Calculated properties

| crystal | space group | case | method | remark | result |
|---|---|---|---|---|---|
| cubic Y3Fe4Ga4 | No. 217 | - | HSE12 | - | density of electronic states g(E) within roughly 0.4 eV on either side of the Fermi level 0.455 states/eV per atom; spin polarisation near the Fermi level -30.48 %; largest local spin magnetic moment μ_spin 2.957 μ_B |
| monoclinic In2Sb3GaTe9 | No. 8 | - | r2SCAN+D3(BJ) | - | mean In–neighbor distance (6 nearest neighbors) 3.037 Å |
| orthorhombic PtAu | No. 65 | (100) slab, thickness t = 5.6 Å | DFT-HSE06 | doubtful | density of electronic states g(E) within roughly 0.2 eV on either side of the Fermi level 0.313 states/eV per atom |
| rhombohedral Mg5Zn | No. 155 | (10-10) slab, thickness t = 4.6 Å | DFT-HSE06 | - | calculated bandgap energy 0.00 eV |
| rhombohedral La6IrO12 | No. 148 | neutral O monovacancy (V_O) (next to 1 Ir), supercell size: 38 atoms | DFT-PBEsol | - | net spin magnetization integrated over the cell 4 μ_B; largest local spin magnetic moment μ_spin 1.048 μ_B |
| Sb2Te5 | - | neutral Te vacancy (3-fold site) in a sheet, 35-atom cell | DFT-PBEsol | - | IP 4.76 eV |
| monoclinic Sc4SnSbTe2 | No. 10 | Br replacing Te (Br_Te) (site 1 of 2), x_Br = 25% | DFT-HSE06 | - | density of electronic states g(E) within roughly 0.4 eV on either side of the Fermi level 0.360 states/eV per atom |
| LaRuNiGa2 | P4/nmm | (100) surface, 8.7 Å film | DFT-HSE06 | doubtful: it includes the strain energy of another functional's geometry | surface energy σ 1.39 J m⁻² |
| Li2O | Fm-3m | (311) surface, 18.0 Å film | DFT-HSE06 | - | IP 5.13 eV |
| tetragonal ZrIrPtZn | No. 119 | (100) slab, thickness t = 6.1 Å | MGGAC | - | vacuum work function 4.36 eV |
| Al6BP7 | R3m | Se substituting for P (site 4 of 7), 1 in 21 | DFT-PBEsol | - | energy of substitution 0.52 eV |
| monoclinic Mg2CdZn2O5 | No. 5 | neutral Zn monovacancy (V_Zn), pure-element reservoirs, 30-atom supercell | DFT-HSE06 | doubtful: it includes the strain energy of another functional's geometry | energy of formation 7.34 eV |
| CdGeO3 perovskite | - | Si replacing Ge (Si_Ge), 1 out of 8 | DFT-PBEsol | - | energy of substitution -2.55 eV |
| monoclinic AlVO4 | No. 13 | Ge replacing Al (Ge_Al), 1 out of 4 | PBEsol+U | - | net spin magnetization integrated over the cell 1 μ_B; largest local spin magnetic moment μ_spin 0.996 μ_B |
| monoclinic PdNi | No. 12 | (001) slab, thickness t = 13.0 Å | MEAM (force field) | - | surface energy σ 1.78 J m⁻² |
| Rh8Ni6SnGe | Cmmm | - | BEEF-vdW | - | density of electronic states g(E) within roughly 0.4 eV on either side of the Fermi level 1.372 states/eV per atom; spin polarisation near the Fermi level -6.90 %; largest local spin magnetic moment μ_spin 0.535 μ_B |
| monoclinic Sr3Mg2Zn7 | No. 12 | - | DFT-PBEsol | without LO-TO splitting | ω_max(Γ) 248 cm⁻¹ |
| trigonal Ta5NbAs3P3 | No. 156 | C replacing P (C_P) (site 1 of 3), 1 out of 9 | DFT-r2SCAN | - | unit-cell parameter a 3.346 Å; lattice constant c 20.24 Å; average of the 6 shortest interatomic distances from the doping site 2.369 Å; change in average atomic volume -1.444 % |
| inverse Heusler Mn2CoGa | - | Zn replacing Mn (Zn_Mn) (next to 4 Co and 4 Mn), 1 out of 16 | DFT-r2SCAN | doubtful | energy of substitution 0.00 eV |
| monoclinic Hf2TaSe4Te2 | No. 12 | isolated sheet, number of layers: 2 | HSE06+D3(BJ) | - | density of electronic states g(E) within roughly 0.2 eV on either side of the Fermi level 0.261 states/eV per atom |
| monoclinic YSc4N5 | No. 12 | (100) slab, thickness t = 4.6 Å | DFT-r2SCAN | - | surface energy σ 3.42 J m⁻² |
| Pt2Ni5Al7 | P2/m | - | DFT-PBEsol | - | formation enthalpy -0.76 eV per atom |
| rhombohedral Ru2Ni3Cu2 | No. 160 | (11-20) slab, thickness t = 6.4 Å | DFT-PBEsol | - | net magnetization 0.19 Bohr magnetons per atom |
| monoclinic CoCuF6 | No. 12 | - | DFT-HSE06 | doubtful: the run may have ended in a false, metastable or unconverged electronic or spin state | calculated largest energy gap near the Fermi level 2.562 eV; calculated E_gap (HOMO-LUMO) 2.562 eV |